Calculated properties

SnSi (I-4m2, no. 119) by PBEsol (remark: doubtful: it includes the strain energy of another functional's geometry) => enthalpy of mixing ΔH_mix with respect to pure I41/amd tin and I41/amd silicon 195.3 meV/atom